Computed values

According to HSE06, S on P's site in IrPTe in Pbca has a transition level above valence band (+1/0) of 1.25 eV, a transition level below conduction band (+1/0) of 0.28 eV, a transition level above valence band (0/-1) of 1.53 eV and a transition level below conduction band (0/-1) of 0.00 eV.